{"formula": "TiFeAl2", "sg": "I4/mmm", "case": "(112) face", "xc": "r2SCAN", "surface energy σ [J/m^2]": 1.55}
{"formula": "arsenic pentafluoride", "sg": "R32", "case": "(01-12) face", "xc": "r2SCAN+rVV10", "surface energy σ [J/m^2]": 0.10}
{"formula": "Fe2MoAl", "sg": "Fm-3m", "case": "(331) face", "xc": "r2SCAN", "surface energy σ [J/m^2]": 2.51}
{"formula": "Mn2Co3Ge", "sg": "R-3m", "case": "(11-23) face", "xc": "r2SCAN", "surface energy σ [J/m^2]": 1.95}
{"formula": "ScZrTa3Os5", "sg": "R3m", "case": "(10-11) face", "xc": "r2SCAN", "surface energy σ [J/m^2]": 2.58}
{"formula": "Co4As11Te", "sg": "Cm", "case": "(100) face", "xc": "r2SCAN", "surface energy σ [J/m^2]": 0.77}
{"formula": "Li2In3Bi3", "sg": "R3m", "case": "(11-20) face", "xc": "r2SCAN", "surface energy σ [J/m^2]": 0.37}
{"formula": "Cs2BaTiSe5", "sg": "P212121", "case": "(201) face", "xc": "r2SCAN+rVV10", "remark": "may be polar", "surface energy σ [J/m^2]": 0.36}